formula; space group; method; result
AlSn2Sr2; Ibam, #72; DFT-r2SCAN; "C11 58.8 GPa; C12 24.6 GPa; C13 22.2 GPa; C22 64.9 GPa; C23 17.0 GPa; C33 65.4 GPa"
Ca2F8Mo; C2/m, #12; r2SCAN+U; C46 8.4 GPa
Bi4In; C2/m, #12; r2SCAN+rVV10; C46 2.0 GPa
AgF8GaNi2; Cmmm, #65; r2SCAN+U; "C44 3.6 GPa; C55 35.1 GPa; C66 -0.2 GPa"
CuFePd; C2/m, #12; DFT-r2SCAN; "C44 86.9 GPa; C55 60.3 GPa; C66 87.0 GPa; C15 23.4 GPa; C25 5.6 GPa; C35 -37.3 GPa"
CuFeSb4; P2/m, #10; DFT-r2SCAN; "C44 31.0 GPa; C55 57.8 GPa; C66 46.5 GPa; C15 3.2 GPa; C25 -6.3 GPa; C35 -7.0 GPa"
GeVTe4; Cmc21; r2SCAN+rVV10; "C44 19.7 GPa; C55 24.5 GPa; C66 14.1 GPa"
As2CaNi2Sr; P-3m1, #164; DFT-r2SCAN; "C11 160 GPa; C12 71.0 GPa; C13 42.3 GPa; C33 101 GPa; C44 36.5 GPa; C14 2.0 GPa"
D022 HfGa3; I4/mmm; DFT-r2SCAN; "C11 204 GPa; C12 98.7 GPa; C13 54.0 GPa; C33 208 GPa; C44 83.9 GPa; C66 125 GPa"
P14SnZn; Pnma, #62; DFT-r2SCAN; "C44 24.0 GPa; C55 17.3 GPa; C66 10.4 GPa"
As2Sc3; Pnma, #62; DFT-r2SCAN; "C11 181 GPa; C12 49.9 GPa; C13 63.1 GPa; C22 164 GPa; C23 57.6 GPa; C33 138 GPa"
Ta3SiC; Cmcm; DFT-r2SCAN; "C44 130 GPa; C55 158 GPa; C66 178 GPa"